Simulation summary

Compound	Space group	Method	Result
indium oxide bromide	Pmmn	r2SCAN with spin–orbit coupling	SOC-induced valence-band spin splitting 0.00 meV; valence-band spin-splitting coefficient α 0.00 eV Å; spin-orbit-induced spin splitting in the conduction band 0.00 meV; spin-splitting parameter α of the conduction band 0.00 eV Å
FrBi(CO3)2	C2/c	r2SCAN with spin–orbit coupling	SOC-induced valence-band spin splitting 0.00 meV; valence-band spin-splitting coefficient α 0.00 eV Å; spin-orbit-induced spin splitting in the conduction band 0.00 meV; spin-splitting parameter α of the conduction band 0.00 eV Å
K4CdAs2	R-3m	r2SCAN with spin–orbit coupling	SOC-induced valence-band spin splitting 0.00 meV; valence-band spin-splitting coefficient α 0.00 eV Å; spin-orbit-induced spin splitting in the conduction band 0.00 meV; spin-splitting parameter α of the conduction band 0.00 eV Å
BaSr2MoN4	Pmn2_1	r2SCAN with spin–orbit coupling	SOC-induced valence-band spin splitting 0.00 meV; valence-band spin-splitting coefficient α 0.10 eV Å; spin-orbit-induced spin splitting in the conduction band 7 meV
Ba3Sn2P4	P21/c	r2SCAN with spin–orbit coupling	SOC-induced valence-band spin splitting 0.00 meV; valence-band spin-splitting coefficient α 0.00 eV Å; spin-orbit-induced spin splitting in the conduction band 0.00 meV; spin-splitting parameter α of the conduction band 0.00 eV Å
BiTa3(PO4)6	R3	r2SCAN with spin–orbit coupling	SOC-induced valence-band spin splitting 0.00 meV; spin-orbit-induced spin splitting in the conduction band 7 meV; spin-splitting parameter α of the conduction band 0.05 eV Å
Rb3CdH5	I4/mcm	r2SCAN with spin–orbit coupling	SOC-induced valence-band spin splitting 0.00 meV; valence-band spin-splitting coefficient α 0.00 eV Å; spin-orbit-induced spin splitting in the conduction band 0.00 meV; spin-splitting parameter α of the conduction band 0.00 eV Å
Cs2CdCr4O14·2H2O	P-1	r2SCAN with spin–orbit coupling	SOC-induced valence-band spin splitting 0.00 meV; valence-band spin-splitting coefficient α 0.00 eV Å; spin-orbit-induced spin splitting in the conduction band 0.00 meV; spin-splitting parameter α of the conduction band 0.00 eV Å
Pb4Sn2Ta2O13	Imm2	r2SCAN with spin–orbit coupling	SOC-induced valence-band spin splitting 0.00 meV; valence-band spin-splitting coefficient α 0.10 eV Å; spin-orbit-induced spin splitting in the conduction band 0.00 meV; spin-splitting parameter α of the conduction band 0.13 eV Å
BaB2Se4	Cc	r2SCAN with spin–orbit coupling	SOC-induced valence-band spin splitting 19 meV; valence-band spin-splitting coefficient α 0.21 eV Å; spin-orbit-induced spin splitting in the conduction band 9 meV
Ca2GeS4	Fddd	r2SCAN with spin–orbit coupling	SOC-induced valence-band spin splitting 0.00 meV; valence-band spin-splitting coefficient α 0.00 eV Å; spin-orbit-induced spin splitting in the conduction band 0.00 meV; spin-splitting parameter α of the conduction band 0.00 eV Å
C18H11N3O2	P1	r2SCAN with spin–orbit coupling	SOC-induced valence-band spin splitting 0.00 meV; spin-orbit-induced spin splitting in the conduction band 0.00 meV